r2SCAN meta-GGA gives Zn_i at the Lomer dislocation in Si in #227 (Burgers vector 1/2⟨110⟩, line along ⟨110⟩, glide plane (001), core structure: 5/7 ring, one defect per 15.4 Å of line) (remark: this method missed its lab check; the crystal between the cell's cores is strongly sheared) a defect–dislocation binding energy at E$_{F}$ = E$_{V}$ + 0.21 eV, positive for attraction of 1.11 eV and a defect–dislocation binding energy at E$_{F}$ = E$_{V}$ + 0.54 eV, positive for attraction of 1.30 eV. HSE06 on r²SCAN geometries gives the As vacancy at the As core of the 90° Shockley partial in GaAs in F-43m (Burgers vector 1/6⟨112⟩, line along ⟨110⟩, glide plane (111), core structure: glide set, with the double-period reconstruction, one defect per 16.0 Å of line) (remark: the same calculation in r2SCAN missed its lab check in Si; includes the potential of a charged line, which depends on the cell; a neighbour fills the vacancy at the core or in the bulk) a dislocation binding energy with the Fermi level at the middle of the band gap, positive if attractive, defect charge +1 in the bulk and -1 at the dislocation core of 2.35 eV, a defect–dislocation interaction energy at defect charge q = -1, with attraction counted as positive of 2.58 eV and a defect–dislocation interaction energy at defect charge q = -3, with attraction counted as positive of 3.16 eV. dielectric-dependent r²SCAN hybrid on r²SCAN geometries gives interstitial F at the C core of the basal 90° Shockley partial in SiC in P63mc (4H polytype, Burgers vector 1/3⟨1-100⟩, line along ⟨11-20⟩, glide plane (0001), core structure: glide set, with the single-period reconstruction, one defect per 12.3 Å of line) (remark: the same calculation in r2SCAN missed its lab check in Si; the clean core has a lower form, which was corrected for; the core shifts or is rebuilt, so it depends on the defects' spacing) a dislocation binding energy with the Fermi level at the middle of the band gap, positive if attractive, defect charge -1 in the bulk and +2 at the dislocation core of 2.52 eV.